We ran LDA on TlAu2Sb (Pm) (remark: doubtful: it includes the strain energy of another functional's geometry) and found that its ΔEf is -0.02 eV/atom.

We ran SCAN on VRh7 (Fm-3m) and found that its ΔEf is -0.21 eV/atom.

We ran TM on LaYCu2O4 (P-3m1) and found that its ΔEf is -2.29 eV/atom.

We ran r2SCAN on Sn2CdZnBa2 (No. 12) and found that its ΔEf is -0.65 eV/atom.

When BiInSb2O6 (No. 7) is calculated with PBEsol, the ΔEf is -1.31 eV/atom.

When Ge4SeTe3 (No. 123) is calculated with rSCAN, the ΔEf is -0.01 eV/atom.

We ran HSE06 on Al5Cu4Ru (No. 123) (remark: doubtful: it includes the strain energy of another functional's geometry) and found that its ΔEf is -0.37 eV/atom.

When Pt4Ru2Sc5Zr (No. 139) is calculated with r²SCAN+D3(BJ)+SOC, the ΔEf is -1.08 eV/atom.

We ran rev-vdW-DF2 on Ti2B (No. 160) (remark: doubtful: it includes the strain energy of another functional's geometry) and found that its ΔEf is -0.50 eV/atom.

When SnSr2S3 (No. 15) is calculated with rev-vdW-DF2 (remark: doubtful: it includes the strain energy of another functional's geometry), the ΔEf is -1.72 eV/atom.

We ran PET-OMat-S (machine-learned potential) on Hf3S (No. 167) and found that its ΔEf is -0.63 eV/atom.

When Cu2Sc2Sr3O5Te2 (No. 139) is calculated with HSE06, the ΔEf is -2.47 eV/atom.